Calculated properties

Q: What does r2SCAN meta-GGA give for a B substitutional on Ga paired with an As substitutional on N (B_Ga–As_N) in gallium nitride (GaN) (charge +4, C1 symmetry, local vibrational mode: the 3rd highest of 5 found about its light atoms, mostly of atoms other than the defect's B) (remark: further local modes may be missing; may lie within the host's longitudinal optical band)?
A: The fraction of the mode's kinetic energy on one N atom 1.47 Å from the defect B atom is 0.20, the fraction of the mode's kinetic energy on one N atom 1.44 Å from the defect B atom is 0.17, the proportion of the vibrational mode's kinetic energy localised on the boron of the defect is 0.09, the squared amplitude of the normalized mass-weighted eigenvector on a nearby N atom (larger value of 2 such atoms) is 0.09 and the squared amplitude of the normalized mass-weighted eigenvector on a nearby N atom (smaller value of 2 such atoms) is 0.08.

Q: What does r2SCAN meta-GGA give for substitutional Si paired with substitutional In (Si_Ge–In_Ge) in Ge (at the measured lattice, charge -1, C3v symmetry, local vibrational mode: the 2nd highest of 2, mainly a stretch of In-Si)?
A: The proportion of the vibrational mode's kinetic energy localised on the silicon of the defect is 0.85, the fraction of the mode's kinetic energy on one In atom 2.51 Å from the defect Si atom is 0.09, the kinetic energy fraction of the mode localized on a Ge neighbor at 2.38 Å from the defect Si is 0.02 and the angle between ⟨111⟩ and the displacement of the defect Si atom is 0 degrees.

Task: estimate the r2SCAN meta-GGA result for a H interstitial (H_i) in cuprite (Cu2O) (charge +1, Cs symmetry, local vibrational mode: the 3rd highest of 6 found about its light atoms, a bend or wag of H across its bond to O) (remark: the structure may be metastable in r2SCAN).
Answer: proportion of the vibrational mode's kinetic energy localised on the hydrogen of the defect 0.93, fraction of the mode's kinetic energy on one O atom 0.98 Å from the defect H atom 0.07 and angle between ⟨110⟩ and the displacement of the defect H atom 4 degrees

Task: estimate the r2SCAN meta-GGA result for interstitial Li in zinc-blende GaAs (space group F-43m) (charge +1, Td symmetry, local vibrational mode: the only one, 3-fold degenerate).
Answer: proportion of the vibrational mode's kinetic energy localised on the lithium of the defect 0.86, highest single-atom kinetic energy fraction of the mode among 4 As neighbors at 2.50 Å from the defect Li atom 0.02, kinetic energy distribution (KED) fraction for the 2nd most contributing of 4 As atoms located 2.50 Å from the defect Li 0.02, proportion of the vibrational mode's kinetic energy carried by an As neighbour 2.50 Å away from the Li of the defect (3rd greatest share of 4 such neighbours) 0.02 and fraction of the mode's kinetic energy on one As atom 2.50 Å from the defect Li (4th largest among 4 such As atoms) 0.02

Q: What does r2SCAN meta-GGA give for Sc on Hf's site next to Si on Hf's site in HfZrO4 (space group Pc) (polar orthorhombic phase, Hf and Zr in alternate (001) planes, charge -1, C1 symmetry, local vibrational mode: the highest of 3, mainly a stretch of O-Si) (remark: the structure may be metastable in r2SCAN)?
A: The fraction of the mode's kinetic energy on one O atom 1.67 Å from the defect Si atom is 0.56, the fraction of the mode's kinetic energy on one O atom 1.69 Å from the defect Si atom is 0.20 and the proportion of the vibrational mode's kinetic energy localised on the silicon of the defect is 0.18.

Task: estimate the r2SCAN meta-GGA result for a H interstitial paired with a H interstitial (H_i–H_i) in alpha-SnO (charge +2, C1 symmetry, local vibrational mode: the highest of 6, mainly a stretch of O-H) (remark: the structure may be metastable in r2SCAN).
Answer: fractional contribution to the mode's kinetic energy from the defect hydrogen atom whose nearest oxygen neighbour is closer 0.94, fraction of the mode's kinetic energy on one O atom 0.98 Å from the defect H atom 0.06 and polar angle θ of the displacement relative to c (defect H with the smaller minimum H–O distance) 40 degrees

Task: estimate the r2SCAN meta-GGA result for a B substitutional on Si paired with a B substitutional on Si (B_Si–B_Si) in β-SiC (3C polytype, charge 0, Cs symmetry, local vibrational mode: the highest of 4, mainly a stretch of C-B) (remark: may lie within the host's longitudinal optical band).
Answer: fractional contribution to the mode's kinetic energy from the defect boron atom whose nearest carbon neighbour is closer 0.44, kinetic energy fraction of the mode localized on a C neighbor at 1.60 Å from the defect B 0.41, greater of the fractional contributions to the mode kinetic energy from the 2 C neighbours 1.71 Å away from the B of the defect 0.03, lower of the kinetic energy distribution (KED) fractions for the 2 carbon atoms 1.71 Å from the defect's boron 0.02 and angle between the vibrational displacement and a ⟨111⟩ axis for the defect B whose nearest C is closer 24 degrees

Task: estimate the r2SCAN meta-GGA result for a Te substitutional on As paired with a C substitutional on As (Te_As–C_As) in CuAu-I ordered In0.5Ga0.5As (In and Ga in alternate (001) planes (the real alloy is mostly random), charge 0, Cs symmetry, local vibrational mode: the 3rd highest of 3).
Answer: proportion of the vibrational mode's kinetic energy localised on the carbon of the defect 0.96 and tilt of the defect C atom's oscillation direction away from the c-axis 90 degrees

Q: What does r2SCAN meta-GGA give for a Sn substitutional on Zn paired with a Si substitutional on Zn (Sn_Zn–Si_Zn) in zinc oxide (ZnO) (charge +2, Cs symmetry, local vibrational mode: the 5th highest of 6, mostly of atoms other than the defect's Si, in a phonon gap)?
A: The fraction of the mode's kinetic energy on an O atom 1.66 Å from the defect's Si (larger fraction of 2 such atoms) is 0.34, the fractional contribution to the mode's kinetic energy from the smaller contributor of 2 oxygen atoms 1.66 Å from the defect's silicon is 0.29 and the fraction of the mode's kinetic energy on one O atom 1.67 Å from the defect Si atom is 0.27.

Q: What does r2SCAN meta-GGA give for a Be substitutional on In (Be_In) in indium phosphide (InP) (charge -1, Td symmetry, local vibrational mode: the highest of 2, 3-fold degenerate)?
A: The proportion of the vibrational mode's kinetic energy localised on the beryllium of the defect is 0.81, the fraction of the mode's kinetic energy on a P atom 2.28 Å from the defect's Be atom (largest fraction among 4 such atoms) is 0.04, the 2nd highest kinetic energy distribution (KED) fraction among the 4 phosphorus atoms 2.28 Å from the defect's beryllium is 0.04, the 3rd largest fractional contribution to the mode kinetic energy among the 4 P neighbors 2.28 Å away from the Be of the defect is 0.04 and the squared amplitude of the normalized mass-weighted eigenvector on a P atom 2.28 Å from the defect Be, 4th largest of 4 such values is 0.04.

Task: estimate the r2SCAN meta-GGA result for an O substitutional on S paired with a F substitutional on S (O_S–F_S) in molybdenite (MoS2) (space group P63/mmc) (2H polytype, at the measured lattice, charge -1, Cs symmetry, local vibrational mode: the 4th highest of 4, in a phonon gap).
Answer: proportion of the vibrational mode's kinetic energy localised on the fluorine of the defect 0.76 and tilt of the defect F atom's oscillation direction away from the c-axis 74 degrees

Task: estimate the r2SCAN meta-GGA result for interstitial H next to interstitial O in cubic Y2O3 (space group Ia-3) (charge +1, C1 symmetry, local vibrational mode: the 2nd highest of 4, a bend or wag of H across its bond to O) (remark: the structure may be metastable in r2SCAN).
Answer: proportion of the vibrational mode's kinetic energy localised on the hydrogen of the defect 0.94, fraction of the mode's kinetic energy on one O atom 0.99 Å from the defect H atom 0.02 and angle between ⟨100⟩ and the displacement of the defect H atom 24 degrees

Q: What does r2SCAN meta-GGA give for a P substitutional on Te paired with a Cl substitutional on Te (P_Te–Cl_Te) in zinc telluride (ZnTe) (charge 0, Cs symmetry, local vibrational mode: the 4th highest of 9, mostly of atoms other than the defect's P and Cl) (remark: may lie within the host's longitudinal optical band)?
A: The kinetic energy fraction of the mode localized on a Zn neighbor at 2.28 Å from the defect P is 0.21, the greater of the fractional contributions to the mode kinetic energy from the 2 Zn neighbours 2.33 Å away from the P of the defect is 0.21, the lower of the kinetic energy distribution (KED) fractions for the 2 zinc atoms 2.33 Å from the defect's phosphorus is 0.21 and the kinetic energy fraction of the mode localized on a Zn neighbor at 2.34 Å from the defect P is 0.16.

Task: estimate the r2SCAN meta-GGA result for the B self-interstitial (B_i) in BN (space group F-43m) (charge -1, Cs but nearly C2v symmetry, local vibrational mode: the 3rd highest of 3).
Answer: proportion of the vibrational mode's kinetic energy localised on the boron of the defect 0.52, fractional contribution to the mode's kinetic energy from one B neighbor 1.52 Å from the defect B (top contributor of 2 such neighbors) 0.23, mode localisation by kinetic energy fraction on the more weakly participating of 2 B neighbours 1.52 Å from the defect's B 0.23 and angle between ⟨110⟩ and the displacement of the defect B atom 2 degrees

Q: What does r2SCAN meta-GGA give for a Si substitutional on Ga paired with an Al substitutional on Ga (Si_Ga–Al_Ga) in beta-Ga2O3 (space group C2/m) (charge +1, at a 6-fold site of Ga and a 4-fold site of Ga, Cs symmetry, local vibrational mode: the 2nd highest of 4)?
A: The proportion of the vibrational mode's kinetic energy localised on the silicon of the defect is 0.40, the fraction of the mode's kinetic energy on an O atom 1.65 Å from the defect's Si (larger fraction of 2 such atoms) is 0.28 and the fractional contribution to the mode's kinetic energy from the smaller contributor of 2 oxygen atoms 1.65 Å from the defect's silicon is 0.24.

Task: estimate the r2SCAN meta-GGA result for a vacancy on the O sublattice paired with a P substitutional on Ge (V_O–P_Ge) in hexagonal GeO2 (charge -1, C1 symmetry, local vibrational mode: the 5th highest of 7, mostly of atoms other than the defect's P, in a phonon gap).
Answer: squared amplitude of the normalized mass-weighted eigenvector on a nearby Ge atom (smaller value of 2 such atoms) 0.03

Q: What does r2SCAN meta-GGA give for a Si substitutional on Hf paired with a Sc substitutional on Hf (Si_Hf–Sc_Hf) in monoclinic HfO2 (charge -2, C1 symmetry, local vibrational mode: the 2nd highest of 2, mainly a stretch of O-Si) (remark: may lie within the host's longitudinal optical band)?
A: The fraction of the mode's kinetic energy on one O atom 1.67 Å from the defect Si atom is 0.61, the proportion of the vibrational mode's kinetic energy localised on the silicon of the defect is 0.19 and the fraction of the mode's kinetic energy on one O atom 1.68 Å from the defect Si atom is 0.02.

Task: estimate the r2SCAN meta-GGA result for a H interstitial paired with a vacancy on the N sublattice (H_i–V_N) in aluminum nitride (AlN) (charge -1, C1 but nearly Cs symmetry, local vibrational mode: the 3rd highest of 3).
Answer: proportion of the vibrational mode's kinetic energy localised on the hydrogen of the defect 0.91 and tilt of the defect H atom's oscillation direction away from the c-axis 12 degrees